According to r2SCAN, ZrCu7Ga5 [Imm2] has a reflectance (450 nm) of 54 %, a reflectance (550 nm) of 55 %, a reflectance (633 nm) of 61 % and a reflectance (650 nm) of 61 %.